Simulation summary

## an extra Ag atom in amorphous In2O3, charge +2, mean over cells
DFT-r2SCAN results
remark: a learned potential made the glass; charge or spin leaves the guest in some cells
Q_Bader(Ag) at the saddle point of the migration path: 0.57 e
M_tot at the migration TS: 1 μ_B
first-neighbor distance of Ag at the saddle point for migration: 2.12 Å
E_strain of the glass (transition state of migration): 3.50 eV